Calculated properties

TeOH2 in Pca21 was studied in rVV10, where its volume equals 13.4 Å³ per atom.

BaCa4Cd in P4/mmm was studied in PBEsol, where its volume equals 38.6 Å³ per atom.

ordered SrS0.2Se0.8 in I4/mmm (pressure: 1 GPa) was studied in r2SCAN, where its change in volume equals -2.055 %.

Within GFN1-xTB (tight binding), ordered In0.625Al0.375P in Cm is found to have a bulk modulus of 69 GPa.